DFT results

Ni2Pt2V (space group C2/m, monoclinic)
functional: PET-OMat-S (machine-learned potential)
lowest zone-centre optic mode frequency (negative when imaginary): 125.9 cm⁻¹